Calculated properties

film of titanium nitride on gallium antimonide (001) / r2SCAN meta-GGA / interfacial energy per unit area (γ_int) 1.36 J/m^2
film of TiGa₃ (112) on 4H silicon carbide (11-20) / r2SCAN+rVV10 (remark: this method failed a lab check: work of separation) / work of separation 2.72 J/m^2